DFT results

According to DFT-r2SCAN, La2Ni3Ga (space group Fmmm) has an absorption of a small sphere in water (400 to 700 nm) of 16 μm²/μm³ and an absorption of a small sphere in water (700 to 1350 nm) of 4.6 μm²/μm³.